First-principles data

At the ωB97X-D3(BJ) level, the product complex of the gas-phase ligand exchange Sc(MeCp)3 + Al(CH3)3 → Sc(MeCp)2(CH3) + Al(MeCp)(CH3)2 (singlet) shows an Al–C separation for the bond created by the reaction of 2.04 Å and a MBO of the Al–C bond that forms in the reaction of 1.25.
According to ωB97X-D3(BJ), the transition state of the gas-phase ligand exchange NbH3Cp2 + AlCl3 → NbH3CpCl + AlCpCl2 (singlet path, step 1 of 2) has an Al–C separation for the bond created by the reaction of 2.04 Å and a MBO of the Al–C bond that forms in the reaction of 0.69.
At the ωB97X-D3(BJ) level, the reactant complex of the gas-phase ligand exchange Pt(MeCp)(CH3)3 + Al(C2H5)3 → Pt(C2H5)(MeCp)(CH3)2 + Al(C2H5)2(CH3) (singlet) shows an Al–C separation for the bond created by the reaction of 3.20 Å and a MBO of the Al–C bond that forms in the reaction of 0.04.
At the ωB97X-D3(BJ) level, an intermediate of the gas-phase ligand exchange AlH(CH3CH(CH3)O)(CH3) + AlH3 → AlH2(CH3CH(CH3)O) + AlH2(CH3) (singlet, with both the old and the new bonds) shows an interatomic distance R(Al-C) for the bond cleaved during the reaction of 2.13 Å, a bond order (Mayer) of the Al–C bond broken on going from reactants to products of 0.58, an interatomic distance R(Al-H) for the bond cleaved during the reaction of 1.72 Å, a bond order (Mayer) of the Al–H bond broken on going from reactants to products of 0.48, an Al–H separation for the bond created by the reaction of 1.73 Å and a MBO of the Al–H bond that forms in the reaction of 0.45.